vdW-DF-cx predicts that bismuth substituting for cadmium (BiCd) (next to 4 Se) in ordered CdSe0.8Te0.2 (Cm) (site fraction 1/15) (remark: doubtful: it includes the strain energy of another functional's geometry) has an energy of substitution of 1.89 eV.

GGA-PBE predicts that antimony substituting for silicon (SbSi) in ScInSi2O7 (C2) (site fraction 1/6) (remark: doubtful: it includes the strain energy of another functional's geometry) has an energy of substitution of 6.47 eV.

r²SCAN predicts that gallium substituting for beryllium (GaBe) in alpha-quartz BeF2 (P3121) (site fraction 1/9) has an energy of substitution of 4.63 eV.

SevenNet-l3i5 (machine-learned potential) gives sulfur substituting for nitrogen (SN) (4-fold site) in AlBN2 (Pm) (site fraction 1/16) (remark: doubtful) an energy of substitution of 0.99 eV.

GGA-PBEsol gives niobium substituting for titanium (NbTi) in D022 TiAl3 (site fraction 1/9) an energy of substitution of -0.09 eV.

r²SCAN gives C substituting for N (next to 4 In and 2 Y) in YIn3N4 (Pm-3m) (1 in 16) (remark: doubtful: it includes the strain energy of another functional's geometry) an energy of substitution of 3.42 eV.

GGA-PBE predicts that lead substituting for gallium (PbGa) in GaSb-I (site fraction 1/16) (remark: doubtful) has an energy of substitution of 1.09 eV.

PET-MAD-S 1.6 (machine-learned potential) predicts that cadmium substituting for indium (CdIn) in indium gallium scandium antimonide InGaScSb3 (I4mm) (site fraction 1/5) has an energy of substitution of 0.27 eV.

r²SCAN gives In substituting for Pd (site 1 of 2) in Pd3Ni4Ge4Si (Fmm2) (1 in 6) an energy of substitution of 1.29 eV.

PBE+D3 predicts that Cl substituting for S (site 1 of 2) in Sn2S3Te (Ima2) (1 in 12) (remark: doubtful: it includes the strain energy of another functional's geometry) has an energy of substitution of -0.85 eV.

PBE+D3 predicts that silicon substituting for nitrogen (SiN) (next to 3 Ge and 1 Sn) in SnGe2N4 (Imma) (site fraction 1/16) has an energy of substitution of 1.54 eV.

PET-OMAD-S (machine-learned potential) gives Pd substituting for Ir in fcc Ir (Fm-3m) (1 in 27) an energy of substitution of 0.36 eV.

r2SCAN+SOC predicts that indium substituting for germanium (InGe) in ordered PtGe0.5Si0.5 (Pmc21) (site fraction 1/8) (remark: doubtful: it includes the strain energy of another functional's geometry) has an energy of substitution of -0.18 eV.

AM05 predicts that copper substituting for cobalt (CuCo) in fluorite-type CoSi2 (site fraction 1/8) (remark: doubtful: it includes the strain energy of another functional's geometry) has an energy of substitution of 1.50 eV.

rev-vdW-DF2 predicts that gallium substituting for tungsten (GaW) in tantalum tungsten telluride TaWTe4 (P-6m2) (site fraction 1/4) has an energy of substitution of 1.66 eV.

r2SCAN+D4 gives chlorine substituting for selenium (ClSe) in BiSb3SeTe5 (R3m) (site fraction 1/4) (remark: doubtful: it includes the strain energy of another functional's geometry) an energy of substitution of -0.22 eV.

LAK predicts that sulfur substituting for nitrogen (SN) (site 2 of 2) in β-Si3N4 (P63/m) (site fraction 1/16) (remark: doubtful: it includes the strain energy of another functional's geometry) has an energy of substitution of 5.40 eV.

MACE-MPA-0 (machine-learned potential) predicts that N substituting for O (next to 1 Al and 2 Nb) in AlNbO4 (Pbcn) (1 in 32) has an energy of substitution of 4.77 eV.

GGA-PBEsol gives Ga substituting for Al in MgAlB4 (Immm) (1 in 4) an energy of substitution of 1.33 eV.

rev-vdW-DF2 predicts that Zr substituting for Sc in ScGe2SbTe5 (P3m1) (1 in 4) has an energy of substitution of 1.13 eV.

DFT-LDA gives chlorine substituting for sulfur (ClS) (3-fold site) in Sb2S3 (R-3m) (site fraction 1/21) an energy of substitution of -0.21 eV.

PET-OMat-S (machine-learned potential) predicts that antimony substituting for silicon (SbSi) in Zn2SiO4 phase II (site fraction 1/4) has an energy of substitution of 5.82 eV.

GGA-PBEsol predicts that arsenic substituting for sulfur (AsS) in Be5O4S (R3m) (site fraction 1/4) has an energy of substitution of 2.68 eV.

PET-OMAD-S (machine-learned potential) gives Ge substituting for Al (4-fold site) in Al2NP (R3m) (1 in 14) (remark: doubtful: it includes the strain energy of another functional's geometry) an energy of substitution of 1.13 eV.

r²SCAN predicts that tin at a substitutional site (SnC) in C (Ia-3) (site fraction 1/32) (remark: doubtful: it includes the strain energy of another functional's geometry) has an energy of substitution of 10.40 eV.

PET-MAD-S 1.6 (machine-learned potential) predicts that arsenic substituting for selenium (AsSe) in copper rhodium selenide CuRh2Se4 (I41/amd) (site fraction 1/16) has an energy of substitution of 0.67 eV.

GGA-PBE predicts that Ti substituting for Mn (site 1 of 2) in Mn4Al11 (P-1) (1 in 8) has an energy of substitution of 0.38 eV.

DFT-LDA gives gallium substituting for aluminum (GaAl) (10-fold site) in CaCoAuAl9 intermetallic (P-6m2) (site fraction 1/18) (remark: doubtful: it includes the strain energy of another functional's geometry) an energy of substitution of 0.13 eV.

GGA-PBEsol gives aluminum substituting for zinc (AlZn) (site 3 of 3) in LaYPd5Zn5 intermetallic (P3m1) (site fraction 1/15) an energy of substitution of -0.19 eV.

DFT-LDA gives bromine substituting for tellurium (BrTe) in wurtzite ZnTe (P63mc) (site fraction 1/18) (remark: doubtful: it includes the strain energy of another functional's geometry) an energy of substitution of 0.51 eV.

PBE+D3(BJ) predicts that arsenic substituting for tellurium (AsTe) in Te2S (C2) (site fraction 1/16) (remark: doubtful: it includes the strain energy of another functional's geometry) has an energy of substitution of 0.18 eV.

GGA-PBE predicts that hafnium substituting for titanium (HfTi) in baddeleyite TiO2 (site fraction 1/8) (remark: doubtful: it includes the strain energy of another functional's geometry) has an energy of substitution of -1.24 eV.